Calculated properties

SiSe (C2/m) by rVV10 -> ⟨d⟩ from the Se site to its 2 NNs 2.345 Å
ordered In0.5Ga0.5Se0.5Te0.5 (P-6m2) by HSE06+D3(BJ) -> theoretical minimum direct band gap 0.627 eV, directionally averaged hole effective mass (harmonic mean) 0.261 m₀
Ti2Nb2C3 (R-3m) by DFT (PBEsol) -> formation enthalpy -0.7 eV per atom
Co3PtGe4 (C2/m) by HSE06 hybrid DFT -> theoretical energy band gap 0.0 eV
AgIn3Sb3 (I4mm) by DFT (PBEsol) -> mean atomic volume 25 Å³ per atom
Ta3BC3 (Imm2) by DFT (PBEsol) -> DOS near EF (about ±0.2 eV) 0.333 states/eV per atom
Ca4N2Se (Cmcm), at 20 GPa by HSE06 hybrid DFT -> unit cell dimension a 3.503 Å, b-axis lattice constant 11.43 Å, unit-cell parameter c 11.37 Å, crystal density 3.900 g/cc, mean NN distance 2.337 Å, smallest first-neighbour distance of nitrogen 2.233 Å
C2H8CdI2N4Se2 (P2_1/c), on the lattice of C2H8CdI2N4S2 by SG4 -> directionally averaged hole effective mass (harmonic mean) 2.251 m₀